First-principles data

When Lu<sub>4</sub>NO<sub>3</sub> (space group #221) is calculated with SevenNet-l3i5 (machine-learned potential), the E<sub>f</sub> is -2.65 eV atom⁻¹.
When Ti<sub>5</sub>Te<sub>4</sub> (space group #87) (P = 1.5 GPa) is calculated with r2SCAN+rVV10 (remark: doubtful: the average over energy may be far from the value at the Fermi level itself, and can even change the other way), the DOS within ~0.2 eV of E<sub>F</sub> is 0.702 states/eV per atom.
We ran r2SCAN meta-GGA on Sr2TiRuO6 (space group Fm-3m) and found that its DOS within ~0.2 eV of E<sub>F</sub> is 0.211 states/eV per atom, its near-E<sub>F</sub> spin polarization is -100 %, its isotropic shear modulus μ (Hill approximation) is 105.3 GPa, its isotropic Young's modulus in the Voigt–Reuss–Hill (VRH) scheme is 267.3 GPa, its elastic stiffness coefficient c<sub>11</sub> is 357.3 GPa and its elastic stiffness coefficient c<sub>12</sub> is 110.5 GPa.
When Pb<sub>3</sub>MgSe<sub>4</sub> (space group #166) (+1.5% uniaxial strain parallel to [1-100]) is calculated with PET-OMAD-S (machine-learned potential), the E<sub>strained</sub> − E<sub>unstrained</sub> is 0.835 meV per atom and the applied uniaxial stress (σ > 0 for tension) is 0.672 GPa.
When Cr<sub>5</sub>Ni<sub>3</sub> (space group #65) is calculated with MACE-MPA-0 (machine-learned potential) (remark: without LO-TO splitting), the highest optical phonon frequency at Γ is 264 cm⁻¹.
When davemaoite (CaSiO<sub>3</sub>) (space group #221) ((001) biaxial strain, ε<sub>∥</sub> = -2.25%, ε<sub>⊥</sub> = 0) is calculated with r2SCAN meta-GGA, the electron effective mass is 0.41 m_e.
When Ca<sub>6</sub>HfS<sub>8</sub> (space group #225) is calculated with HSE06 hybrid DFT, the atomic volume is 24.1 Å³/atom.
When Ta<sub>3</sub>NbW<sub>2</sub>Ag<sub>2</sub> (space group #25) (P = 3 GPa) is calculated with PBEsol+DMFT, the largest screened d-shell local moment in the paramagnetic phase is 0.109 Bohr magnetons, the largest unscreened (instantaneous) d-shell local moment is 1.750 Bohr magnetons and the ratio of the quasiparticle effective mass to the band mass is 1.025.
When Si<sub>7</sub>C<sub>5</sub>Ge<sub>2</sub> (space group #160) is calculated with HSE06 hybrid DFT, the DOS within ~0.4 eV of E<sub>F</sub> is 0.159 states/eV per atom.
We ran rev-vdW-DF2 on NbMoTe4 (space group P-3m1) (+2% biaxial strain in the (0001) plane, other dimensions held) (remark: doubtful: two programs disagree under rev-vdW-DF2) and found that its E<sub>strained</sub> − E<sub>unstrained</sub> is 8.425 meV per atom.
We ran G0W0+BSE on MgC<sub>2</sub> (space group #136) ((110) in-plane biaxial strain of -0.75%) and found that its refractive index at λ = 589 nm from the Bethe–Salpeter equation is 2.025.
When Fr<sub>2</sub>PtF<sub>5</sub> (space group #123) is calculated with r2SCAN meta-GGA, the atomic volume is 23.4 Å³/atom.
When LaAlTeSe (space group #6) (-0.75% uniaxial strain parallel to [010]) is calculated with HSE06 hybrid DFT, the calculated E<sub>g</sub>^dir is 1.220 eV, the E<sub>strained</sub> − E<sub>unstrained</sub> is 0.357 meV per atom and the applied uniaxial stress (σ > 0 for tension) is -0.549 GPa.
When CaInF<sub>6</sub> (space group #225) is calculated with DFT (PBEsol), the atomic volume is 20.0 Å³/atom.
We ran HSE06 hybrid DFT on AuTlI4 (space group C2/m) and found that its calculated electronic band gap is 0.92 eV.
We ran DFT (PBEsol) on Mg<sub>2</sub>SnGe<sub>2</sub>O<sub>8</sub> (space group #12) and found that its electron effective mass is 0.31 m_e.